First-principles data

crystal & space group & system & theory & remark & result \\
\hline
Ge diffusion along the (10$\bar{1}$2)[1$\bar{2}$10] symmetric tilt grain boundary in hcp Ru & - & - & RPBE & the same calculation in r2SCAN missed its lab check & activation energy including any defect formation (along [1-210]) 3.16 eV; activation energy including any defect formation (along [10-1-1]) 3.63 eV \\
(Be, Sb) co-doped rutile TiO$_2$ with 1 Be and 2 Sb on Ti sites in 16 formula units & - & minimum-energy configuration among those examined, no residual stress, sp. gr. P1, rutile parent-cell axes (a ≤ b) & r2SCAN+rVV10 & this method missed its lab check; the rutile cell is partly reconstructed; the rutile cell can't hold a distortion that may lower it; the cell is polar, so this may be a frozen ferroelectric's response; undoped rutile TiO2 comes out much too soft & soft-mode frequency along a 80 cm-1; soft-mode frequency along b 80 cm-1; soft-mode frequency along c 77 cm-1; soft-mode share of the ionic permittivity along a 0.34; soft-mode share of the ionic permittivity along b 0.13; soft-mode share of the ionic permittivity along c 0.46 \\
gas-phase dissociation Hf(NMe2)(OEt) → Hf(OEt) + NMe2 & - & - & CCSD(T)//ωB97X-D3(BJ) & not checked against measurements & bond dissociation energy at 0 K 3.97 eV \\
amorphous oxide of In and Ga in the atomic ratio 1:5 & - & O atom (bonded to 3 Ga; 3.26 Å from the defect) at an O vacancy (charge +2; the missing O was bonded to 3 Ga; nearest metals Ga at 1.8 Å, Ga at 2.0 Å, Ga at 2.3 Å, Ga at 2.5 Å and Ga at 3.2 Å) & LAK on r2SCAN geometries & such values missed their lab check; a learned potential made the glass; includes a lasting rearrangement of the glass & quadrupole coupling C_Q of ¹⁷O 6.05 MHz \\
elementary step Si$_3$H$_8$* → SiH$_3$SiH$_2$SiH$_2$* + H* on the Ni/Si-terminated NiSi(111) surface precovered by 1.9 Me-amd nm⁻² & - & 1.54 nm² cell, Me-amd: N,N'-dimethylacetamidinate & rev-vdW-DF2 & this method missed its lab check on clean surfaces' barriers; the layer rearranges into a higher form than its reference, and a lower one may exist; an adsorbed state may be short-lived; it may split as it lands; the search may have missed a lower arrangement of the layer; the saddle is mainly another motion than the bond's breaking; a reactant or product has no intact minimum & activation barrier from the adsorbed reactant 0.31 eV \\
NiCl on Si-terminated NiSi$_2$(111) with 15.6 preadsorbed Si atoms per nm² & - & lateral cell area: 1.15 nm² & RPBE//rev-vdW-DF2 & the same calculation in rev-vdW-DF2 missed its lab check on clean surfaces; an adsorbed state may be short-lived & formation energy (against Ni(s), HCl(g) and H2(g)) -0.78 eV; change in adsorption energy from the clean surface (positive if weaker) 0.37 eV \\
protonolysis channel of the gas-phase HfCl$_4$ + CH$_3$CH(CH$_3$)OH reaction leading to Hf(CH$_3$CH(CH$_3$)O)Cl$_3$ + HCl & - & - & CCSD(T)//ωB97X-D3(BJ) & the same calculation in ωB97M-V missed its lab check on transition metals' reaction enthalpies & reaction enthalpy at 298 K -15.6 kJ/mol \\
elementary step cyclo[C(CHO)CHCHCHCH]* + O* -> cyclo[C(CO)CHCHCHCH]* + OH* on the Pt(111) surface & - & - & harmonic transition-state theory on rev-vdW-DF2 & this method missed its lab check on barriers & log10 of the forward rate constant in s⁻¹ (200 °C, per site at unit coverages) 0.6; log10 of the forward rate constant in s⁻¹ (300 °C, per site at unit coverages) 2.8; log10 of the forward rate constant in s⁻¹ (400 °C, per site at unit coverages) 4.4; log10 of the backward rate constant in s⁻¹ (300 °C, per site at unit coverages) -1.8 \\
surface-hydroxylated m-ZrO$_2$($\bar{1}$11) (4.5 OH_br/nm²) & - & C atom (bonded to 3 H and C; one of 6 alike) of intact adsorbed SiH2(NHtBu)2, surface concentration Γ = 0.75 nm⁻² & PBEsol ΔSCF on r2SCAN+rVV10 geometries & its lab check passed, but had no case like this; a bond of the surface opens & core-level C 1s binding energy (from the vacuum level of the adsorbate-free surface, calibrated to one measured line) 289.34 eV \\
Si$_{0.5}$Ge$_{0.5}$(100)-(2×1), with one H on each dimer atom & - & etch step H(g) → H (on its neighbour Si), with the surface's Ge-Si parted (the first reaction of H• near the Ge-Si dimer bond of (*Si)2(*SiH)GeH), near the site: one Si atom starts bonded to H at 1.49, Ge at 2.38, Ge at 2.39, Ge at 2.44 Å, 1.22 nm² cell & r2SCAN+rVV10 & this method missed its lab check on barriers; another bond may react more easily; no saddle was found; one random arrangement of the alloy; semilocal DFT tends to lower or remove radicals' barriers & activation barrier (from the start of the path) 0.00 eV \\
hydrogen-occupied oxygen vacancy (one H) in a-In-Hf-Zn-O, metal atomic ratio In:Hf:Zn = 3:1:2 & - & site average, E$_F$ at the conduction-band edge, referenced to ½O$_2$ and ½H$_2$ & DFT-HSE06 & a learned potential made the glass; not checked against measurements & formation energy (charge +1) 3.50 eV \\
NbC & Fm-3m & O trapped at a vacancy of Nb, O next to 5 Nb, host C displaced off the lattice sites & r2SCAN+rVV10 on rescaled r2SCAN geometries & not checked against measurements & binding energy of interstitial O to the vacancy (positive if they attract, without zero-point energy) 3.81 eV; binding energy of interstitial O to the vacancy (positive if they attract, with zero-point energy from r2SCAN) 3.81 eV \\
ZnEt2 adsorbed on hydroxylated tetragonal SrTiO3(001), SrO-ended, with 3.3 OH that bridge two Sr and 3.3 lattice OH per nm² & - & molecular adsorption, coverage 0.83 nm⁻² & r2SCAN+rVV10 & the real surface's reconstruction is left out; the surface is metastable, as it has a lower form; a bond of the surface opens & net Bader charge on the adsorbate -0.15 e; vacuum level shift on adsorption 0.69 eV \\
CO2 adsorbed on Si/Ti-terminated Ti5Si3(0001) & - & - & optB88-vdW//rev-vdW-DF2 & the same calculation in rev-vdW-DF2 missed its lab check; the program warned about an electronic state & adsorption energy (negative if bound) -2.25 eV; formation energy (against H2O(g), CH4(g) and H2(g)) -0.38 eV \\
monoclinic hafnium oxide & P2$_1$/c & S$_{O}$-S$_{O}$, charge +1, spin 1/2, on the O site with 3 Hf at a mean 2.08 Å and the O site with 3 Hf at a mean 2.08 Å, about C1 symmetry, nucleus: S with 4 Hf at 2.40 to 3.08 Å and 1 S at 2.54 Å, part of the defect, 2.54 Å from the atom with the most spin & r2SCAN on HSE06 geometries & this charge is never the stable one & quadrupole coupling eQVzz/h of ³³S -17.7 MHz; net spin on the atom (in its Voronoi cell) 0.289 electrons \\
wurtzite gallium nitride & P6$_3$mc & F$_{N}$-Ca$_{Ga}$, charge 0, spin 1/2, about C1 symmetry, nucleus: Ga with 3 N at 1.96 Å, with the most spin & DD-PBE0 on HSE06 geometries & this charge is never the stable one; the isotropic part lacks core polarization & isotropic ⁶⁹Ga hyperfine coupling a 2061 MHz; axial ⁶⁹Ga hyperfine coupling b (A∥ = a + 2b) 96.0 MHz \\
cyclo[C(CH)CHCHCHCH](ads) on HfN(100), Hf/N-terminated & - & - & rev-vdW-DF2 & this method missed its lab check & formation energy (against CH4(g) and H2(g)) 5.82 eV \\
heavily magnesium-doped GaP (F-43m, 1.5×10²¹ dopant atoms/cm³ on 6.25% of the gallium sites) & - & host at its undoped r2SCAN lattice constants, with an ordered array of neutral impurities & DFT-r2SCAN & not checked against measurements & change from spin-orbit coupling in the Fermi level's depth in the band (undoped host with as many holes in rigid bands) 0.027 eV \\
gaseous OsOF4 & - & name: tetrafluorooxoosmium & G0W0@ωB97X-D3(BJ)//ωB97X-D3(BJ) & not checked against measurements & binding energy of occupied level 1 (counted from the highest, with levels of like energy grouped) 11.2 eV; binding energy of occupied level 2 (counted from the highest, with levels of like energy grouped) 14.8 eV; binding energy of occupied level 3 (counted from the highest, with levels of like energy grouped) 15.2 eV; binding energy of occupied level 4 (counted from the highest, with levels of like energy grouped) 15.7 eV; binding energy of occupied level 5 (counted from the highest, with levels of like energy grouped) 16.1 eV; binding energy of occupied level 6 (counted from the highest, with levels of like energy grouped) 17.6 eV \\
4H-silicon carbide & P6$_3$mc & F$_{C}$-As$_{Si}$, 4H polytype, charge +1, spin 1/2, on the hexagonal site of Si and the quasi-cubic site of C, about C1 symmetry, nucleus: As with 3 C at 1.96 to 2.00 Å, part of the defect, 3.16 Å from the atom with the most spin & DFT-HSE06 & the isotropic part lacks core polarization; in a test radical the isotropic part was over 25% off the all-electron value & isotropic ⁷⁵As hyperfine coupling a 794 MHz; axial ⁷⁵As hyperfine coupling b (A∥ = a + 2b) 22.8 MHz \\
adsorbate-free β-Si$_3$N$_4$(0001) & - & Mg atom (in C5H5Mg; bonded to 2 C, and to 3 N and Si of the surface) of reacted MgCp2 (split into C5H5Mg (on N and Si) and C5H5 (on Si)), surface concentration Γ = 0.67 nm⁻² & HSE06 ΔSCF on r2SCAN+rVV10 geometries & not checked against measurements; the surface is metastable, as it has a lower form; other products may be lower & core-level Mg 2p3/2 binding-energy shift (relative to Mg bonded to 10 C in gaseous MgCp2) -0.44 eV \\
Ge(111):Br with one Br per top Ge & - & etch step (*Ge)3GeBr + HF(g) → (*Ge)3GeF + HBr(g) (HF replacing Br), A = 1.25 nm² per surface cell & ωB97M-V//r2SCAN+rVV10 with a CCSD(T) cluster correction & not checked against measurements & adsorption energy before reaction (negative if bound) -0.17 eV; reaction energy (from the separated reactants to the separated products) 0.63 eV; reaction energy (from the separated reactants to the adsorbed products, before desorption) 0.35 eV; desorption energy of the gaseous product 0.28 eV \\
a-SiO$_2$ (4.1 OH/nm²) & - & band of the bend of OH bonded to Si (the 2nd highest in wavenumber of 3 such; one mode per cell) at the reacting site before the step O-H* + SiMe3(OMe) → O-SiMe2(OMe)* + CH4, A$_{cell}$ = 1.5 nm² & r2SCAN+rVV10 & not checked against measurements; one small patch, and a learned potential made the glass & infrared intensity (per cell, field normal to the surface) 9.0 km/mol \\
N at the Σ17 (530)[001] symmetric tilt grain boundary in bcc W & - & most stable site, one solute atom per 0.88 nm² & DFT-r2SCAN & - & shortest N-W distance from the solute 2.02 Å; Bader charge of the N solute -1.62 e; Voronoi volume of the N solute 10.4 Å³ \\
yttrium monosilicide (YSi) & Cmcm & v$_{Y}$-O$_{i}$, in a hole beside the vacant site & LAK + defect scattering theory & not checked against measurements; probably only metastable against splitting into two defects & residual resistivity in the dilute limit (averaged over directions) 77.7 μΩ cm per at.% \\
amorphous In-Zn oxide (In:Zn = 1:1) & - & In atom (bonded to 6 O at 2.10 to 2.28 Å), defect-free, quenched sample 6 & HSE06 on r2SCAN geometries & such values missed their lab check, which had only other elements; a learned potential made the glass & quadrupole coupling C_Q of ¹¹⁵In 151 MHz \\
GaAs(110) clean surface & - & neutral S atom on As's site, lateral cell area of 1.35 nm² & r2SCAN+rVV10 & - & Bader charge of the S atom (in the top atomic layer) -0.93 e; Bader charge of the S atom (in the second atomic layer) -0.96 e; Bader charge of the S atom (in the third atomic layer) -0.96 e; Bader charge of the S atom (in the fourth atomic layer) -0.95 e; Bader charge of the S atom (in the sixth atomic layer) -0.96 e \\
V_O–F pair near the orthorhombic HfO$_2$(100)/amorphous SiO$_2$ heterointerface & - & 0.7 Å from interface 1, on the orthorhombic HfO$_2$ side & DFT-r2SCAN & one site in one model; not checked against measurements & binding energy (positive if bound) relative to interstitial F 4.6 Å into the orthorhombic HfO2 (Fermi level at the CBM of orthorhombic HfO2) 1.15 eV \\
one adsorbed Al atom on an Rh(110) substrate & - & - & transition-state theory on r2SCAN+rVV10 with PBEsol's prefactor & this method missed its lab check on barriers; the slab's magnetism may be an artefact & rate per path of hopping in the second easiest direction (25 °C) 2.8e-12 s⁻¹; rate per path of hopping in the second easiest direction (100 °C) 2.1e-07 s⁻¹; rate per path of hopping in the second easiest direction (250 °C) 0.072 s⁻¹; rate per path of hopping in the second easiest direction (400 °C) 86 s⁻¹ \\
amorphous oxide of In and Ga in the atomic ratio 3:1 & - & Ga atom (bonded to 4 O; 3.72 Å from the defect) at an O vacancy holding one H (charge +1; as H on metal; the missing O was bonded to 3 In and 1 Ga; nearest metals In at 2.0 Å, In at 2.1 Å, Ga at 2.1 Å, In at 2.7 Å and Ga at 3.7 Å) & DFT-r2SCAN & not checked against measurements; a learned potential made the glass; without the cell's charged background, about 0.2 eV higher per unit of positive charge; with the core hole its sign may differ & initial-state Ga 1s binding-energy shift (relative to its element's mean in the defect-free film) 0.26 eV; initial-state Ga 1s binding-energy shift (relative to the same atom without the defect) 0.14 eV \\
amorphous oxide of Ga and Zn in the atomic ratio 2:1 & - & O atom (bonded to 1 Ga and 2 Zn; 3.71 Å from the defect) at an O vacancy (charge 0; the missing O was bonded to 2 Ga and 1 Zn; nearest metals Zn at 1.3 Å, Ga at 1.6 Å, Ga at 2.8 Å, Ga at 3.2 Å and Ga at 3.5 Å) & HSE06 on r2SCAN geometries & such values missed their lab check; a learned potential made the glass; includes a lasting rearrangement of the glass & quadrupole coupling C_Q of ¹⁷O 4.53 MHz \\
reactant complex of the gas-phase protolysis Ru(acac)2(CO)2 + HCOOH → Ru(HCOO)(acac)(CO)2 + Hacac & - & singlet; Hacac: acetylacetone (enol), acac: acetylacetonate & ωB97M-V//ωB97X-D3(BJ) & not checked against measurements & enthalpy at 298 K relative to the separated reactants -49.7 kJ/mol \\